First-principles data

zircon-type HfSiO4, copper-on-silicon substitution (Cu_Si) by HSE06 (remark: this method missed its lab check on levels) -> no-phonon line energy for electron trapping by the defect in charge state -1 4.39 eV, relaxation energy E_rel (electron capture, initial charge -1) 1.09 eV, average phonon energy ⟨ħω⟩ for electron trapping at a defect of charge -1 84 meV, lower limit on the Huang–Rhys factor for electron capture by a center of charge -1 12.9, classical NMP barrier (e⁻ capture, initial charge state -1) 2.51 eV, peak emission energy Eem for electron capture at charge -1 (if radiative) 3.30 eV
ordered AlSb0.125As0.875 (space group F-43m, No. 216), chlorine-on-arsenic substitution (Cl_As), ordered alloy, 24g site, 4 Al neighbours at a mean 2.47 Å by r2SCAN with HSE06 band edges -> no-phonon line energy for electron trapping by the defect in charge state +1 1.10 eV
ordered Ga0.75Al0.25P (space group P-43m, No. 215), ruthenium-on-aluminum substitution (Ru_Al), chemically ordered alloy by HSE06 -> no-phonon line energy for electron trapping by the defect in charge state +1 1.25 eV, relaxation energy E_rel (electron capture, initial charge +1) 0.22 eV, average phonon energy ⟨ħω⟩ for electron trapping at a defect of charge +1 31 meV, lower limit on the Huang–Rhys factor for electron capture by a center of charge +1 7.0, classical NMP barrier (e⁻ capture, initial charge state +1) 1.20 eV, peak emission energy Eem for electron capture at charge +1 (if radiative) 1.03 eV
ordered Mg0.125Zn0.875Se (space group F-43m, No. 216), arsenic interstitial (As_i), chemically ordered alloy by HSE06 (remark: a lower state may be missing; a charge may not be stable; this method missed its lab check on levels) -> ZPL position for hole capture by a center of charge 0 1.53 eV, Franck–Condon shift for hole capture at charge 0 0.98 eV, peak emission energy Eem for hole capture at charge 0 (if radiative) 0.55 eV, photoluminescence linewidth at 300 K for recombination of a valence-band hole with the defect in charge state 0 0.53 eV
InAlP2 (space group P-4m2), Hf on Al's site by DD-RSH-CAM (remark: a lower state may be missing; this method missed its lab check on levels) -> ZPL position for hole capture by a center of charge 0 1.80 eV, Franck–Condon shift for hole capture at charge 0 0.13 eV, peak emission energy Eem for hole capture at charge 0 (if radiative) 1.67 eV, photoluminescence linewidth at 300 K for recombination of a valence-band hole with the defect in charge state 0 0.19 eV
rhombohedral Bi2Se3 (space group R-3m), interstitial Ti by r2SCAN+rVV10 with HSE06 band edges (remark: a lower state may be missing; a charge may not be stable; this method missed its lab check on levels) -> no-phonon line energy for electron trapping by the defect in charge state +4 0.51 eV
rhombohedral LaAlO3, tungsten interstitial (W_i) by HSE06 (remark: a lower state may be missing; the guest may have taken a host atom's site; this method missed its lab check on levels) -> ZPL position for hole capture by a center of charge +4 2.77 eV, Franck–Condon shift for hole capture at charge +4 1.08 eV, mean phonon energy ħω for hole capture at q = +4 84 meV, lower bound on the HR factor for hole capture at charge +4 13.0, classical barrier for nonradiative hole capture in charge state +4 0.66 eV, peak emission energy Eem for hole capture at charge +4 (if radiative) 1.69 eV
ordered In0.25Al0.75As (space group P-43m, No. 215), germanium-on-arsenic substitution (Ge_As), chemically ordered alloy by DD-RSH-CAM (remark: this method missed its lab check on levels) -> no-phonon line energy for electron trapping by the defect in charge state 0 1.74 eV, relaxation energy E_rel (electron capture, initial charge 0) 0.28 eV, average phonon energy ⟨ħω⟩ for electron trapping at a defect of charge 0 28 meV, lower limit on the Huang–Rhys factor for electron capture by a center of charge 0 10.2, classical NMP barrier (e⁻ capture, initial charge state 0) 1.86 eV, peak emission energy Eem for electron capture at charge 0 (if radiative) 1.46 eV
ordered Sc0.125Al0.875N (space group Cm, No. 8), potassium-on-aluminum substitution (K_Al), chemically ordered alloy, 2a site, 4 N neighbors, mean bond length 1.91 Å by HSE06 (remark: a lower state may be missing) -> no-phonon line energy for electron trapping by the defect in charge state -1 3.23 eV, relaxation energy E_rel (electron capture, initial charge -1) 0.81 eV, average phonon energy ⟨ħω⟩ for electron trapping at a defect of charge -1 74 meV, lower limit on the Huang–Rhys factor for electron capture by a center of charge -1 11.0, classical NMP barrier (e⁻ capture, initial charge state -1) 1.81 eV, peak emission energy Eem for electron capture at charge -1 (if radiative) 2.42 eV
GaAlSb2 (space group P-4m2), Ti on Al's site, an ordered alloy by HSE06 (remark: this method missed its lab check on levels) -> ZPL position for hole capture by a center of charge -1 0.73 eV, Franck–Condon shift for hole capture at charge -1 0.06 eV, peak emission energy Eem for hole capture at charge -1 (if radiative) 0.67 eV, photoluminescence linewidth at 300 K for recombination of a valence-band hole with the defect in charge state -1 0.13 eV
luzonite Ga0.75Al0.25As, carbon-on-gallium substitution (C_Ga), chemically ordered alloy by HSE06 (remark: a charge may not be stable; this method missed its lab check on levels) -> ZPL position for hole capture by a center of charge 0 1.22 eV, Franck–Condon shift for hole capture at charge 0 0.15 eV, mean phonon energy ħω for hole capture at q = 0 30 meV, lower bound on the HR factor for hole capture at charge 0 4.9, classical barrier for nonradiative hole capture in charge state 0 1.95 eV, peak emission energy Eem for hole capture at charge 0 (if radiative) 1.07 eV
2H-MoSe2, vanadium-on-molybdenum substitution by DD-RSH-CAM (remark: not converged with the cell's size; this method missed its lab check on levels) -> no-phonon line energy for electron trapping by the defect in charge state 0 1.10 eV, relaxation energy E_rel (electron capture, initial charge 0) 0.01 eV, peak emission energy Eem for electron capture at charge 0 (if radiative) 1.08 eV, full width at half maximum of the emission band at 300 K for electron capture at charge 0 0.06 eV